Q: What does RPBE ΔSCF on r2SCAN+rVV10 geometries give for a surface Ir atom (bonded to 9 Ir, and to Si of the adsorbate; 1.2 Å below the adsorbate-free surface's top heavy atom) beside reacted SiBr4 (split into Br2Si (on Ir and O) and 2 × Br (on Ir)) on (2×2) phase of fcc-site O on Ir(111) at 1/4 ML coverage (surface coverage 0.98 nm⁻²) (remark: its lab check passed, but had no case like this; other products may be lower)?
A: The Ir 4f7/2 core-level binding energy relative to EF (calibrated against one experimental peak) is 60.53 eV and the Ir 4f7/2 binding energy shift relative to the substrate peak is -0.28 eV.